CrGe, (10-10) film, about 12 Å thick
functional: DFT (PBEsol)
lattice parameter a: 4.117 Å
b-axis lattice constant: 4.964 Å
avg. NN distance r_NN: 2.415 Å
vertical distance between the top and bottom atoms: 9.739 Å

Sc3As2Se in C2/m, Ge substituting for As, 1 in 10
functional: DFT (r2SCAN)
lattice parameter a: 6.700 Å
b-axis lattice constant: 11.63 Å
c lattice constant: 3.870 Å
⟨d⟩ from the doped site to its 6 NNs: 2.699 Å
volumetric strain based on volume per atom: 0.253 %

Ag8 Au1 In3 in P3m1, No. 156, nickel substituting for silver (NiAg) (site 7 of 8), substituted fraction x = 1/32
functional: DFT (r2SCAN)
lattice parameter a: 3.044 Å
c lattice constant: 27.97 Å
⟨d⟩ from the doped site to its 12 NNs: 2.923 Å
volumetric strain based on volume per atom: -0.758 %

In3 O4 in I4₁/amd, No. 141, silicon substituting for indium (SiIn) (4-fold site), substituted fraction x = 1/12
functional: DFT (r2SCAN)
lattice parameter a: 6.513 Å
c lattice constant: 9.424 Å
⟨d⟩ from the doped site to its 4 NNs: 1.691 Å
volumetric strain based on volume per atom: -0.061 %

Pt1 Se1 Te1 in C2/m, No. 12, vanadium substituting for platinum (next to 6 Se), substituted fraction x = 1/12
functional: r2SCAN+D3(BJ)
lattice parameter a: 12.55 Å
b-axis lattice constant: 3.889 Å
c lattice constant: 12.41 Å
⟨d⟩ from the doped site to its 6 NNs: 2.574 Å
volumetric strain based on volume per atom: 0.015 %

Bi1 O5 Sr1 V1 in P1̄, No. 2
functional: hybrid DFT (HSE06)
lattice parameter a: 5.871 Å
b-axis lattice constant: 7.107 Å
c lattice constant: 7.192 Å

Z phase (NbCrN)
functional: DFT (r2SCAN)
lattice parameter a: 3.010 Å
c lattice constant: 7.351 Å
observed: a = 3.037, c = 7.391 Å (Z-phase)

Si2 Ta1 in P3₁12, No. 151, tungsten substituting for silicon (WSi), substituted fraction x = 1/18
functional: DFT (r2SCAN)
lattice parameter a: 4.778 Å
c lattice constant: 6.652 Å
⟨d⟩ from the doped site to its 14 NNs: 2.855 Å
volumetric strain based on volume per atom: 1.416 %

La1 Li1 Pt1 Sn1 in F4̄3m, No. 216, gold substituting for platinum (AuPt), substituted fraction x = 1/8
functional: DFT (r2SCAN)
lattice parameter a: 6.970 Å
⟨d⟩ from the doped site to its 8 NNs: 3.052 Å
volumetric strain based on volume per atom: 1.007 %

InGaS2 in P21/m
functional: hybrid DFT (HSE06)
lattice parameter a: 6.930 Å
b-axis lattice constant: 3.720 Å
c lattice constant: 9.585 Å
crystallographic density D_x: 3.544 g/cm³
avg. NN distance r_NN: 2.373 Å
β (conventional cell): 109.4 °

Al2 In1 Sb3 in Cc, No. 9, germanium substituting for indium (GeIn), substituted fraction x = 1/6
functional: DFT (r2SCAN)
lattice parameter a: 7.697 Å
b-axis lattice constant: 13.37 Å
c lattice constant: 7.682 Å
⟨d⟩ from the doped site to its 4 NNs: 2.754 Å
volumetric strain based on volume per atom: -0.381 %

Nb3S4 in P63/m, Li substituting for Nb, 1 in 12
functional: DFT (r2SCAN)
lattice parameter a: 9.595 Å
c lattice constant: 3.420 Å
⟨d⟩ from the doped site to its 8 NNs: 2.695 Å
volumetric strain based on volume per atom: 1.027 %

Ge1 Ir1 Ni7 Si7 in Pm, No. 6
functional: DFT (r2SCAN)
lattice parameter a: 5.192 Å
b-axis lattice constant: 3.358 Å
c lattice constant: 11.39 Å
β (conventional cell): 90.06 °

InGaBAs3 in Imm2
functional: DFT (r2SCAN)
lattice parameter a: 3.846 Å
b-axis lattice constant: 3.847 Å
c lattice constant: 17.19 Å

Ba1 Cu1 Sn1 in P4/nmm, No. 129, strontium substituting for barium (SrBa), substituted fraction x = 1/8
functional: DFT (r2SCAN)
lattice parameter a: 4.736 Å
c lattice constant: 7.646 Å
⟨d⟩ from the doped site to its 10 NNs: 3.444 Å
volumetric strain based on volume per atom: -1.127 %

hexagonal Fe₃Ge, chromium substituting for iron (CrFe), substituted fraction x = 1/18
functional: DFT (PBEsol)
lattice parameter a: 5.059 Å
c lattice constant: 4.137 Å
⟨d⟩ from the doped site to its 12 NNs: 2.531 Å
volumetric strain based on volume per atom: 0.022 %